Calculated properties

Compound; Space group; Case; Theory; Remark; Result
C4H5BrClN3; P-1; -; r2SCAN+D3(BJ); doubtful; direction-averaged hole mass m_h (harmonic mean) 1.636 m0
half-Heusler TiPtGe; -; under uniaxial strain of +0.75% in the [110] direction; r2SCAN; -; "direction-averaged hole mass m_h (harmonic mean) 0.624 m0; E_strain 0.576 meV atom⁻¹; uniaxial tensile stress (negative in compression) 1.410 GPa"